Simulation summary

HfZrO4 (Cmmm)
functional: rev-vdW-DF2
energy relative to the Pc structure: 49.42 meV/atom